{"compound": "gaseous SeO", "system": "name: selenium monoxide", "method": "binary-encounter-Bethe (BEB) theory on Hartree-Fock orbitals with an ωB97M-V threshold", "remark": "not checked against measurements", "electron-impact ionization rate coefficient (Maxwellian electrons, kT = 2 eV) [m³/s]": 1.5e-16, "electron-impact ionization rate coefficient (Maxwellian electrons, kT = 3 eV) [m³/s]": 1.2e-15, "electron-impact ionization rate coefficient (Maxwellian electrons, kT = 5 eV) [m³/s]": 7.2e-15, "electron-impact ionization rate coefficient (Maxwellian electrons, kT = 10 eV) [m³/s]": 3.6e-14}
{"compound": "gaseous WF2Cl3", "system": "name: trichlorodifluorotungsten", "method": "binary-encounter-Bethe (BEB) theory on Hartree-Fock orbitals with an ωB97M-V threshold", "remark": "not checked against measurements; Hartree-Fock's electronic state may differ from DFT's", "electron-impact ionization rate coefficient (Maxwellian electrons, kT = 2 eV) [m³/s]": 1.7e-16, "electron-impact ionization rate coefficient (Maxwellian electrons, kT = 3 eV) [m³/s]": 1.7e-15, "electron-impact ionization rate coefficient (Maxwellian electrons, kT = 5 eV) [m³/s]": 1.4e-14, "electron-impact ionization rate coefficient (Maxwellian electrons, kT = 10 eV) [m³/s]": 8.3e-14}
{"compound": "gaseous MoO(Me-amd)", "system": "name: (N,N'-dimethylacetamidinato)oxomolybdenum", "method": "binary-encounter-Bethe (BEB) theory on Hartree-Fock orbitals with an ωB97M-V threshold", "remark": "not checked against measurements; Hartree-Fock's electronic state may differ from DFT's", "electron-impact ionization rate coefficient (Maxwellian electrons, kT = 2 eV) [m³/s]": 8.6e-16, "electron-impact ionization rate coefficient (Maxwellian electrons, kT = 3 eV) [m³/s]": 4.9e-15, "electron-impact ionization rate coefficient (Maxwellian electrons, kT = 5 eV) [m³/s]": 2.6e-14, "electron-impact ionization rate coefficient (Maxwellian electrons, kT = 10 eV) [m³/s]": 1.3e-13}
{"compound": "gaseous TeOBr2", "system": "name: dibromooxotellurium", "method": "binary-encounter-Bethe (BEB) theory on Hartree-Fock orbitals with an ωB97M-V threshold", "remark": "not checked against measurements", "electron-impact ionization rate coefficient (Maxwellian electrons, kT = 2 eV) [m³/s]": 2.8e-16, "electron-impact ionization rate coefficient (Maxwellian electrons, kT = 3 eV) [m³/s]": 2.5e-15, "electron-impact ionization rate coefficient (Maxwellian electrons, kT = 5 eV) [m³/s]": 1.7e-14, "electron-impact ionization rate coefficient (Maxwellian electrons, kT = 10 eV) [m³/s]": 9.1e-14}
{"compound": "gaseous W(OH)2", "system": "name: dihydroxotungsten", "method": "binary-encounter-Bethe (BEB) theory on Hartree-Fock orbitals with an ωB97M-V threshold", "remark": "not checked against measurements; Hartree-Fock's electronic state may differ from DFT's; a ground state's spin is unsure", "electron-impact ionization rate coefficient (Maxwellian electrons, kT = 2 eV) [m³/s]": 7.6e-16, "electron-impact ionization rate coefficient (Maxwellian electrons, kT = 3 eV) [m³/s]": 3.9e-15, "electron-impact ionization rate coefficient (Maxwellian electrons, kT = 5 eV) [m³/s]": 1.8e-14, "electron-impact ionization rate coefficient (Maxwellian electrons, kT = 10 eV) [m³/s]": 7.3e-14}
{"compound": "gaseous GaMe2(OAc)", "system": "name: (acetato)dimethylgallium", "method": "binary-encounter-Bethe (BEB) theory on Hartree-Fock orbitals with an ωB97M-V threshold", "remark": "not checked against measurements", "electron-impact ionization rate coefficient (Maxwellian electrons, kT = 2 eV) [m³/s]": 2e-16, "electron-impact ionization rate coefficient (Maxwellian electrons, kT = 3 eV) [m³/s]": 1.9e-15, "electron-impact ionization rate coefficient (Maxwellian electrons, kT = 5 eV) [m³/s]": 1.5e-14, "electron-impact ionization rate coefficient (Maxwellian electrons, kT = 10 eV) [m³/s]": 8.9e-14}
{"compound": "gaseous WHF3", "system": "name: trifluorohydridotungsten", "method": "binary-encounter-Bethe (BEB) theory on Hartree-Fock orbitals with an ωB97M-V threshold", "remark": "not checked against measurements; Hartree-Fock's electronic state may differ from DFT's", "electron-impact ionization rate coefficient (Maxwellian electrons, kT = 2 eV) [m³/s]": 1.5e-16, "electron-impact ionization rate coefficient (Maxwellian electrons, kT = 3 eV) [m³/s]": 1.1e-15, "electron-impact ionization rate coefficient (Maxwellian electrons, kT = 5 eV) [m³/s]": 6.9e-15, "electron-impact ionization rate coefficient (Maxwellian electrons, kT = 10 eV) [m³/s]": 4e-14}
{"compound": "gaseous BH2(OH)", "system": "name: hydroxyborane", "method": "binary-encounter-Bethe (BEB) theory on Hartree-Fock orbitals with an ωB97M-V threshold", "remark": "not checked against measurements", "electron-impact ionization rate coefficient (Maxwellian electrons, kT = 2 eV) [m³/s]": 4.2e-17, "electron-impact ionization rate coefficient (Maxwellian electrons, kT = 3 eV) [m³/s]": 4.6e-16, "electron-impact ionization rate coefficient (Maxwellian electrons, kT = 5 eV) [m³/s]": 3.9e-15, "electron-impact ionization rate coefficient (Maxwellian electrons, kT = 10 eV) [m³/s]": 2.4e-14}
{"compound": "gaseous SiMe3(dmp)", "system": "name: (3-dimethylaminopropyl)trimethylsilane", "method": "binary-encounter-Bethe (BEB) theory on Hartree-Fock orbitals with an ωB97M-V threshold", "remark": "not checked against measurements", "electron-impact ionization rate coefficient (Maxwellian electrons, kT = 2 eV) [m³/s]": 6.1e-16, "electron-impact ionization rate coefficient (Maxwellian electrons, kT = 3 eV) [m³/s]": 4.8e-15, "electron-impact ionization rate coefficient (Maxwellian electrons, kT = 5 eV) [m³/s]": 3.3e-14, "electron-impact ionization rate coefficient (Maxwellian electrons, kT = 10 eV) [m³/s]": 1.8e-13}
{"compound": "gaseous AlH2(NMe3)", "system": "name: dihydrido(trimethylamine)aluminium", "method": "binary-encounter-Bethe (BEB) theory on Hartree-Fock orbitals with an ωB97M-V threshold", "remark": "not checked against measurements", "electron-impact ionization rate coefficient (Maxwellian electrons, kT = 2 eV) [m³/s]": 2e-15, "electron-impact ionization rate coefficient (Maxwellian electrons, kT = 3 eV) [m³/s]": 8e-15, "electron-impact ionization rate coefficient (Maxwellian electrons, kT = 5 eV) [m³/s]": 3.2e-14, "electron-impact ionization rate coefficient (Maxwellian electrons, kT = 10 eV) [m³/s]": 1.2e-13}
{"compound": "gaseous CH4", "system": "name: methane", "method": "binary-encounter-Bethe (BEB) theory on Hartree-Fock orbitals with an ωB97M-V threshold", "remark": "not checked against measurements", "electron-impact ionization rate coefficient (Maxwellian electrons, kT = 2 eV) [m³/s]": 2.7e-17, "electron-impact ionization rate coefficient (Maxwellian electrons, kT = 3 eV) [m³/s]": 3.7e-16, "electron-impact ionization rate coefficient (Maxwellian electrons, kT = 5 eV) [m³/s]": 3.5e-15, "electron-impact ionization rate coefficient (Maxwellian electrons, kT = 10 eV) [m³/s]": 2.2e-14}
{"compound": "gaseous InMe2(SiH3)", "system": "name: dimethyl(silyl)indium", "method": "binary-encounter-Bethe (BEB) theory on Hartree-Fock orbitals with an ωB97M-V threshold", "remark": "not checked against measurements", "electron-impact ionization rate coefficient (Maxwellian electrons, kT = 2 eV) [m³/s]": 5.2e-16, "electron-impact ionization rate coefficient (Maxwellian electrons, kT = 3 eV) [m³/s]": 3.8e-15, "electron-impact ionization rate coefficient (Maxwellian electrons, kT = 5 eV) [m³/s]": 2.3e-14, "electron-impact ionization rate coefficient (Maxwellian electrons, kT = 10 eV) [m³/s]": 1.1e-13}